First-principles data

When an atomically thin sheet of Bi2Te3 (two monolayers stacked with a 180° twist, tellurium above tellurium) is calculated with RPBE+D3, the computed smallest direct gap is 1.014 eV. When CuCsS2 in Cmcm, #63 is calculated with GGA-PBEsol, the volume is 34.1 Å³ per atom. We ran PBE+D3(BJ) on an atomically thin sheet of InSbSeTe2 (two monolayers in the same orientation, tellurium above tellurium) and found that its binding energy of the two layers is 0.248 J/m². When an atomically thin sheet of AsSbSe2Te (two monolayers stacked with a 180° twist, selenium above arsenic) is calculated with SevenNet-0+D3(BJ) (machine-learned potential), the binding energy of the two layers is 0.472 J/m². We ran PBE+D3 on GaAlPAs in Pmm2, #25 (1/1 superlattice) and found that its computed band gap is 1.25 eV. We ran PBE+D3(BJ) on In2Al2AsP2Sb in Pm (remark: doubtful: it includes the strain energy of another functional's geometry) and found that its formation energy is -0.23 eV per atom. When an atomically thin sheet of InTe is calculated with HSE03, the electron affinity is 3.65 eV. We ran mBJ on HfHgO3 in R-3c, #167 and found that its computed band gap is 2.80 eV. When La2Y2SbBi3 in P4/mmm, #123 (1/1 superlattice) is calculated with PET-OMAD-S+D3(BJ) (machine-learned potential), the bulk modulus is 50 GPa. We ran PBE+D3(BJ) on an atomically thin sheet of ZrS2 (two monolayers stacked with a 180° twist, sulfur above sulfur) and found that its computed smallest direct gap is 1.629 eV. We ran GGA-PBEsol on InBN2 in P3m1, #156 and found that its density is 6.143 g/cm³, its mean distance to the nearest neighbour is 1.702 Å, its lattice constant a is 3.040 Å, its lattice constant c is 5.189 Å and its mean distance from In to its 4 nearest neighbours is 2.077 Å. We ran PBEsol+D3 on an atomically thin sheet of BiSbSe3 (2L, θ = 0°, Se aligned over a deeper Se atom) and found that its binding energy of the two layers is 0.483 J/m².